r²SCAN+rVV10 predicts that aluminum on the gallium site in Ga1 O4 Zn3 in I-42m (substitution level 1/4) has a mean density of states in a window of roughly ±0.4 eV centred on EF of 0.100 states/eV per atom.

DFT-r2SCAN predicts that Mo1 Ni1 P1 (001) in Pnma (10.4 Å thick film) has a vacuum work function of 4.05 eV.

DFT (LDA) gives Cu8 Rh1 (110) in I4/mmm (5.4 Å thick film) a theoretical VBM–CBM gap of 0.00 eV.

DFT-PBEsol predicts that the (0001) surface of Au2CuZn4 in R-3m (13.6 Å film) has a mean density of states in a window of roughly ±0.2 eV centred on EF of 0.272 states/eV per atom.

In experiments on Se (trigonal, P3121), the hole mass is 1.4 m_e (density-of-states). TASK predicts that elemental selenium (Se) in C2/c has a hole effective mass (harmonic mean over directions) of 0.236 m_0.

rev-vdW-DF2 predicts that Sc4Ga3Ge in Pmm2 has a mean density of states in a window of roughly ±0.4 eV centred on EF of 0.736 states/eV per atom.

DFT-PBEsol gives a (010)-oriented slab of diiron carbide (Fe2C) (thickness: approx. 10 Å) a mean density of states in a window of roughly ±0.2 eV centred on EF of 0.874 states/eV per atom, a near-EF spin polarization of -31.98 % and a largest local spin magnetic moment μ_spin of 2.498 Bohr magnetons.

vdW-DF2 predicts that the (010) surface of CuSnBiTe3 in P21/m (8.5 Å film) has a theoretical Eg^dir of 0.837 eV.

PET-MAD-S 1.6 (machine-learned potential) gives a 2D sheet of Bi2 In1 Se4 in R-3m (1 monolayer) (remark: doubtful: it includes the strain energy of another functional's geometry) an enthalpy of formation of -0.45 eV/atom.

DFT-HSE06 predicts that the (101) surface of YHfNi in P4/nmm (14.6 Å film) has a mean density of states in a window of roughly ±0.2 eV centred on EF of 0.734 states/eV per atom.

PET-OMat-S (machine-learned potential) predicts that Sc8 Se1 Si4 Te3 in R-3m has an enthalpy of formation of -0.99 eV/atom.

DFT-HSE06 predicts that the (100) surface of Ti2Se in C2/m (6.9 Å film) (remark: doubtful: it includes the strain energy of another functional's geometry) has a surface energy of 1.06 J/m2.